Simulation summary

α-cristobalite SiO2(101) with 4.9 Q3 silanols per nm², etch step (*O)SiF3 + HF(g) + HF(g) → *OH + HF(g) + SiF4(g) (HF breaking the last Si-O back bond, with a second HF as the proton's relay; once the site has reacted with 2 HF), 1.63 nm² cell by RPBE//r2SCAN+rVV10 (remark: r2SCAN+rVV10 missed its lab check on barriers; a higher saddle may lie on the way; the saddle covers only a later part of the step) => E(TS) − E(adsorbed state) 2.09 eV, ETS relative to the separated reactants 1.40 eV
β-Si3N4(0001) with 6.0 surface NH2 and 6.0 surface NH species per square nanometre, reaction N-SiH2(NEt2)* + NH2 → N-SiH(NH2)(NEt2)* + H (ligand's substitution by a radical; following N-H* + SiH2(NEt2)2 → N-SiH2(NEt2)* + HNEt2; the grafted Si is bonded to one NH of the surface), 1.50 nm² cell by HSE06-D3(BJ)//r2SCAN+rVV10 (remark: not checked against measurements; a barrierless path may exist; a higher saddle may lie on the way; a lower path may exist; an electron probably moves on adsorption; the surface has already gained unpaired spins) => barrier height referenced to the adsorbed state 0.58 eV
dimerized Ge(100)-(2×1), θ(H) = 1 ML, one H on every dimer atom, reaction Ge-H* + ZrCl4 → Ge-ZrCl3* + HCl (ligand exchange on a hydrogen-ended surface), 1.28 nm² cell by r2SCAN+rVV10 (remark: not checked against measurements) => barrier height referenced to the adsorbed state 1.41 eV, TS energy vs. separated reactants 0.84 eV, Eb,rev referenced to the adsorbed products 0.19 eV, Ea,overall incl. desorption (largest energy increase from any state to a later one) 1.65 eV